Computed values

intermetallic Sr2AuCu (P21/m, #11) by LDA -> theoretical band gap 0.00 eV